Computed values

cubic Al2La6NO in Fm-3m by LDA -> density of states within about 0.4 eV of the Fermi energy 0.530 states/eV per atom
tetragonal WMo3N2 (tungsten molybdenum nitride) in P-4m2, point defect v_{W}^×, 24-atom simulation cell by PBEsol -> density of states within about 0.4 eV of the Fermi energy 0.557 states/eV per atom
cubic intermetallic Sc2CoGa in Fm-3m by TM (remark: not the ground state) -> density of states within about 0.4 eV of the Fermi energy 0.548 states/eV per atom, spin polarisation in the vicinity of the Fermi level 8.00 %, highest spin moment of any atom 1.458 μB
trigonal Mg3CuAl3Ge2 (magnesium copper aluminum germanide) in P31m, point defect Mg_{i}^×, 27-atom simulation cell by SG4 -> density of states within about 0.4 eV of the Fermi energy 0.276 states/eV per atom
MgPd4In3 in I4/mmm, neutral Pd-on-Mg antisite, 32-atom cell by optB86b-vdW -> density of states within about 0.4 eV of the Fermi energy 0.369 states/eV per atom
trigonal TiMnTe4 (titanium manganese telluride) in P-3m1, point defect v_{Ti}^×, 24-atom simulation cell by LDA -> density of states within about 0.4 eV of the Fermi energy 0.650 states/eV per atom, spin polarisation in the vicinity of the Fermi level -11.20 %, net spin magnetisation per cell 11.38 μB, highest spin moment of any atom 3.058 μB
monoclinic intermetallic YPd6Cu6 in C2/m, point defect v_{Cu}^× (site 1 of 2), 26-atom simulation cell by r2SCAN -> density of states within about 0.4 eV of the Fermi energy 0.312 states/eV per atom
monoclinic Hf3Zr2N5 (hafnium zirconium nitride) in Cm, point defect Hf_{Zr}^× (site 1 of 2), 30-atom simulation cell by r2SCAN -> density of states within about 0.4 eV of the Fermi energy 0.305 states/eV per atom